DFT results

[DFT-LDA] Ba₂SiGeO₆ (space group P2₁, monoclinic): computed direct gap Eg,dir = 4.051 eV
[hybrid DFT (HSE06)] Sr4PbS5 (space group I4/mmm): computed direct gap Eg,dir = 1.992 eV
[r2SCAN0] brookite titanium(IV) oxide, [100], [001] shear strain component = +2.25%: computed direct gap Eg,dir = 4.965 eV, ΔE vs. the undeformed cell = 2.006 meV/atom, tangential stress = 2.716 GPa; vs observed: unstrained TiO2 (brookite, Pbca): band gap 3.3 eV (approximate value)
[hybrid DFT (HSE06)] RbCs₃Te₂ (space group P4̄m2, tetragonal), (001) biaxial strain, ε = +0.75%: computed direct gap Eg,dir = 2.562 eV, ΔE vs. the undeformed cell = 0.389 meV/atom, direction-averaged in-plane stress σip (positive for tension) = 0.144 GPa
[DFT (r2SCAN)] Ag₂TlNaTe₂ (space group P3̄m1, trigonal): computed direct gap Eg,dir = 0.694 eV
[revM11] Mg₃Sb₂O₈ (space group R3̄m, rhombohedral): computed direct gap Eg,dir = 9.103 eV
[hybrid DFT (HSE06)] CdZn6O7 (space group R3m): computed direct gap Eg,dir = 1.653 eV
[HISS+SOC] RbO2Cl (space group Cmcm), on the lattice of CsO2Cl: computed direct gap Eg,dir = 5.199 eV
[mBJ] CaAgSeCl (space group R-3m), -1.5% biaxial strain in the (0001) plane: computed direct gap Eg,dir = 2.761 eV
[SG4] HgHBr (space group P1, triclinic), fixed HgHI cell: computed direct gap Eg,dir = 1.244 eV
[hybrid DFT (HSE06)] GaInBAs₃ (space group Imm2, orthorhombic): computed direct gap Eg,dir = 0.771 eV
[hybrid DFT (HSE06)] Ba3BeN2O (space group P4/mmm): computed direct gap Eg,dir = 1.508 eV